- AgCuHgGeSe4 (Ama2, No. 40): DFT-LDA electronic density of states near the Fermi level (within about 0.4 eV) 0.415 states/eV per atom